Simulation summary

According to r²SCAN, tetragonal Tl₂ZnF₄ (I4/mmm, #139) has a CBM effective mass of 0.46 m0.

According to GGA-PBEsol, tetragonal AgSb₃ (P4/mmm, #123) has a ΔH_f of 0.18 eV atom⁻¹.

At the PET-OMat-S (machine-learned potential) level, hexagonal lithium peroxide (P6₃/mmc, #194) (under biaxial strain of -0.8% in the (0001) plane) shows a κ_l,avg (300 K) of 5.818 W m-1 K-1, a lattice thermal conductivity κ_⊥ (normal to c) at room temperature of 6.059 W m-1 K-1, a c-axis lattice thermal conductivity at room temperature of 5.336 W m-1 K-1 and an average lattice thermal conductivity of the isotopically pure crystal at room temperature of 5.874 W m-1 K-1.

According to r²SCAN, Mo4Rh (R-3m) has a density of 10.53 g/cc, a mean nearest-neighbour distance of 2.604 Å, a lattice parameter a of 4.443 Å, a unit cell dimension c of 13.47 Å and an avg. NN distance at the Mo site (8 neighbors) of 2.703 Å.